Calculated properties

Within HSE06, a (100) slab of Ca-Mg-Ga-Al compound CaMgGa2Al in I-4m2 (6.4 Å film) is found to have a near-Fermi-level density of states (DOS, window half-width ≈ 0.2 eV) of 0.485 states/eV per atom.

A (10-10) slab of Rh-Ni-Zn compound Rh2NiZn3 in P-3m1 (7.2 Å film) was studied in GGA-PBEsol, where its near-Fermi-level density of states (DOS, window half-width ≈ 0.2 eV) equals 0.889 states/eV per atom.

CaMg5Cu2 in Immm was studied in HSE06, where its near-Fermi-level density of states (DOS, window half-width ≈ 0.2 eV) equals 0.398 states/eV per atom.

A (100) slab of barium yttrium oxide BaY2O2 in I4/mmm (7.9 Å film) was studied in v2-sregTM, where its near-Fermi-level density of states (DOS, window half-width ≈ 0.2 eV) equals 0.810 states/eV per atom.

Within r²SCAN, a (101) slab of Ru-Au-Al compound Ru4AuAl5 in P4/mmm (8.9 Å film) is found to have a near-Fermi-level density of states (DOS, window half-width ≈ 0.2 eV) of 0.530 states/eV per atom.

Within optPBE-vdW, a (101) slab of Co-Ni-Ga compound CoNi2Ga3 in P4/mmm (10.7 Å film) is found to have a near-Fermi-level density of states (DOS, window half-width ≈ 0.2 eV) of 0.559 states/eV per atom.

Within r²SCAN, the (110) surface of Fe5Pt4Pd in P2/m (6.9 Å film) is found to have a near-Fermi-level density of states (DOS, window half-width ≈ 0.2 eV) of 0.685 states/eV per atom, a spin polarisation near the Fermi level of -61.27 % and a largest single-site spin moment (m_max) of 3.411 Bohr magnetons.

Within mBEEF, the V-Ru-Ni-Ga compound VRuNiGa in I-4m2 is found to have a near-Fermi-level density of states (DOS, window half-width ≈ 0.2 eV) of 0.418 states/eV per atom and an average Fermi velocity of 1.898 10⁵ m/s.

Within GGA-PBEsol, the (11-20) surface of Zr2W2C3 in R-3m (7.8 Å film) (remark: doubtful: the cells may differ in a second way, such as a distortion that only some of them made, so their differences needn't come from the stated change) is found to have a near-Fermi-level density of states (DOS, window half-width ≈ 0.2 eV) of 0.285 states/eV per atom.

Within GGA-PBEsol, a (110) slab of ordered Zr0.2Ti0.8 in I4/m (13.9 Å film) is found to have a near-Fermi-level density of states (DOS, window half-width ≈ 0.2 eV) of 1.502 states/eV per atom.

A (100) slab of niobium selenide NbSe4 in P4/mcc (17.6 Å film) was studied in r²SCAN, where its near-Fermi-level density of states (DOS, window half-width ≈ 0.2 eV) equals 0.267 states/eV per atom.

The (10-10) surface of AgF in P63/mmc (13.2 Å film) was studied in LDA, where its near-Fermi-level density of states (DOS, window half-width ≈ 0.2 eV) equals 0.205 states/eV per atom.